Formula; Case; Functional; Remark; Result
Ga-Zn-O in the amorphous phase (Ga:Zn at. ratio 1:5); hydroxyl's O at interstitial H (charge +1); r2SCAN with half a core hole; "such values missed their lab check; a learned potential made the glass; some sites include a lasting rearrangement of the glass"; "shift in the centre of gravity of the O K-edge absorption with respect to the same atom in the absence of the defect, mean across 28 sites 1.31 eV; O K-edge XAS center-of-mass shift relative to the same atom with no defect (bottom of the range over 28 sites) 0.97 eV; first-moment (centroid) shift ΔE of the O K-edge absorption versus the same atom in the defect-free host, highest of 28 sites 1.87 eV; variability (1 SD) of the shift in the intensity-weighted mean energy of the O K-edge absorption across 28 sites 0.21 eV; O K-edge absorption centroid shift relative to the same atom without the defect, averaged over the 5 sites coordinated by 1 Ga and 2 Zn 1.28 eV; per-atom defect-induced shift of the O K-edge centroid, averaged over the 19 O sites coordinated by 3 Zn 1.29 eV"
a-In–Ga–Zn–O with cation ratio In:Ga:Zn = 2:1:1; O atom (of those within 4 Å) whose 1s level changes most at an O vacancy (charge 0); LAK with a full core hole on r2SCAN geometries; "such values missed their lab check; a learned potential made the glass; some sites may ionize in a larger cell; some sites include a lasting rearrangement of the glass"; "per-atom defect-induced shift of the O K-edge centroid, averaged over the 3 O sites coordinated by 4 In -0.03 eV; per-atom defect-induced shift of the O K-edge centroid, averaged over the 3 O sites coordinated by 1 In, 1 Ga and 2 Zn 0.01 eV"